First-principles data

B3LYP-D4/C-PCM gives the second intermediate in the aqueous cleavage of the Si-O bond of Si(OH)F2-OSiH3 (a cluster model of SiO2) by water (helped by NH4⁺) (3 further explicit waters, etchant at 1 mol/L, associative path; at this point: adduct) a r(Si–O_leaving) of 1.676 Å.

B3LYP-D4/C-PCM gives the first intermediate in the aqueous cleavage of the Si-O bond of Si(OH)3-OB(OH)2 (a cluster model of borosilicate glass) by HF2⁻ (3 further explicit waters, etchant at 1 mol/L, associative path; at this point: adduct) a r(Si–O_leaving) of 1.736 Å, an internuclear separation R(Si–F) of the new bond of 1.761 Å and an angle between the newly bound group and the leaving group at the reaction center of 179 degrees.

B3LYP-D4/C-PCM predicts that the first intermediate along the pathway for aqueous Si–O cleavage by HCl in SiO2 modeled as the SiF3-OSiH3 cluster (3 further explicit waters, etchant at 1 mol/L, its parts already together, associative path; at this point: adduct) has a r(Si–O_leaving) of 1.629 Å.

B3LYP-D4/C-PCM gives the fifth transition state in the aqueous cleavage of the Si-O bond of Si(NH2)3-OSiH3 (a cluster model of silicon oxynitride) by HF with H3O⁺ (3 further explicit waters, etchant at 1 mol/L, its parts already together, associative path; at this point: H transfer) a r(Si–O_leaving) of 1.834 Å and a magnitude of the imaginary vibrational frequency of 511 cm⁻¹.

B3LYP-D4/C-PCM gives the first transition state in the aqueous cleavage of the Si-O bond of Si(OSiH3)2(OH)-OSiH3 (a cluster model of SiO2) by H2PO4⁻ (3 further explicit waters, etchant at 1 mol/L, associative path; at this point: Si-O forms) a r(Si–O_leaving) of 1.645 Å, a magnitude of the imaginary vibrational frequency of 86 cm⁻¹, a Si-O distance (forming bond) of 2.172 Å and an angle between the incoming and leaving groups at the reaction center of 81 degrees.

B3LYP-D4/C-PCM gives the first intermediate in the aqueous cleavage of the Si-O bond of Si(OH)2F-OSi(OH)3 (a cluster model of SiO2) by water (helped by H3PO4) (3 further explicit waters, etchant at 1 mol/L, associative path; at this point: adduct) a r(Si–O_leaving) of 1.646 Å.

B3LYP-D4/C-PCM gives the first transition structure for scission of the Si-O bond of Si(OSiH3)2F-OSiH3, a molecular model of SiO2, by the F⁻ ion in water (3 further explicit waters, etchant at 1 mol/L, associative path; at this point: Si-F forms) a r(Si–O_leaving) of 1.621 Å, a magnitude of the imaginary vibrational frequency of 97 cm⁻¹, a Si-F distance (forming bond) of 2.350 Å and an angle between the incoming and leaving groups at the reaction center of 79 degrees.

B3LYP-D4/C-PCM gives the transition state in the aqueous cleavage of the Si-O bond of Si(CH3)2(OH)-OSiH3 (a cluster model of a low-k organosilicate) by HF with H3O⁺ (3 further explicit waters, etchant at 1 mol/L, its parts already together, direct path with no adduct; at this point: Si-F forms, Si-O breaks and 3 H transfers) a r(Si–O_leaving) of 1.809 Å, a magnitude of the imaginary vibrational frequency of 164 cm⁻¹, a Si-F distance (forming bond) of 2.044 Å and an angle between the incoming and leaving groups at the reaction center of 174 degrees.

B3LYP-D4/C-PCM gives the 2nd intermediate of Si-O scission in SiO2 wet etching (etchant H3PO4, water solvent, cluster model Si(OSiH3)3-OSiH3) (3 further explicit waters, etchant at 1 mol/L, associative path; at this point: adduct) a r(Si–O_leaving) of 1.948 Å.

B3LYP-D4/C-PCM gives the third transition state in the aqueous cleavage of the Si-O bond of Si(OH)2F-OH by HF with H3O⁺ (3 further explicit waters, etchant at 1 mol/L, its parts already together, associative path; at this point: Si-O breaks) a r(Si–O_leaving) of 2.569 Å and a magnitude of the imaginary vibrational frequency of 87 cm⁻¹.

B3LYP-D4/C-PCM predicts that the second intermediate in the aqueous cleavage of the Si-O bond of SiH2(OH)-OSiH3 (a cluster model of hydrogen silsesquioxane) by HF with H3O⁺ (3 further explicit waters, etchant at 1 mol/L, its parts already together, associative path; at this point: adduct) has a r(Si–O_leaving) of 1.844 Å, an internuclear separation R(Si–F) of the new bond of 1.734 Å and an angle between the newly bound group and the leaving group at the reaction center of 179 degrees.

B3LYP-D4/C-PCM predicts that the first intermediate in the aqueous cleavage of the Si-O bond of Si(OSiH3)2(SiH3)-OSiH3 (a cluster model of silicon's native oxide) by HF with H3O⁺ (3 further explicit waters, etchant at 1 mol/L, its parts already together, associative path; at this point: adduct) has a r(Si–O_leaving) of 1.672 Å, an internuclear separation R(Si–F) of the new bond of 1.687 Å and an angle between the newly bound group and the leaving group at the reaction center of 95 degrees.